Calculated properties

| Formula | Symmetry | Case | Method | Remark | Result |
|---|---|---|---|---|---|
| Nb6AlSb | Pm-3 | 1 + 1 superlattice | r²SCAN | - | cell volume per atom 17.9 Å^3/atom |
| Ba2PtAu | R3m, rhombohedral | - | GGA-PBEsol | - | computed E_gap 0.00 eV |
| Y4C2SeS | R3m, rhombohedral | 1:1 superlattice | HSE | - | computed E_gap 1.02 eV |
| HfMn2Co2Zn | Imm2, orthorhombic | 1:1 superlattice | SevenNet-l3i5 (machine-learned potential) | not the ground state | cell volume per atom 13.0 Å^3/atom |